1. Ba2ScNbO6 in P4/mmm: MACE-MPA-0 (machine-learned potential) volume 14.6 Å³ per atom
2. HfSiC₂ in P6₃mc: DFT-PBEsol calculated density 7.399 g/cc, average nearest-neighbour interatomic distance 1.964 Å, unit-cell edge length a 3.280 Å, length of lattice vector c 11.11 Å, average nearest-neighbor distance at the 4-coordinate Hf site 2.120 Å
3. tungsten molybdenum oxide (WMoO₅) in Amm2, (001) biaxial strain, ε = +3.6%: SevenNet-0 (machine-learned potential) volume 14.9 Å³ per atom
4. YS2VO8 in Aem2: DFT-r2SCAN largest local magnetic moment (spin contribution) 0.000 μB
5. Sn2SSe in R-3m: DFT-PBEsol ΔEf -0.45 eV/atom
6. delta-MoN in P63mc, -1% biaxial strain in the (0001) plane: DFT-PBE density of states within about 0.4 eV of the Fermi energy 0.417 states/eV per atom, ΔE vs. the undeformed cell 3.825 meV/atom, average in-plane normal stress (+ tensile, − compressive) -6.123 GPa
7. potassium sulfide (K₂S₃) in Pnma: DFT-PBE electron effective mass m* 0.71 m0
8. scandium gallium aluminum oxide (ScGa₂AlO₆) in R3, under uniaxial strain of +2.4% in the [0001] direction: WC theoretical minimum vertical band gap 4.116 eV
9. gallium aluminum phosphide (Ga₂AlP₃) in I-4m2, +1.5% biaxial strain parallel to (001), zero out-of-plane strain: DFT-PBE ΔE vs. the undeformed cell 5.161 meV/atom, average in-plane normal stress (+ tensile, − compressive) 2.585 GPa
10. ThGeO₄ in I4₁/amd, under uniaxial strain of -2% in the [100] direction: DFT-HSE06 theoretical minimum vertical band gap 5.929 eV
11. ordered Ge₀.₆₂₅Si₀.₃₇₅ in Pmm2, under uniaxial strain of +0.75% in the [100] direction: DFT-r2SCAN unit-cell edge length a 3.974 Å, cell length b 7.890 Å, length of lattice vector c 5.551 Å, calculated density 4.269 g/cc, average nearest-neighbour interatomic distance 2.406 Å, shortest bond length from Ge to its first coordination sphere 2.397 Å
12. Y₂Al₃BN₆ in Cm: DFT-r2SCAN (remark: doubtful) electron effective mass m* 0.54 m0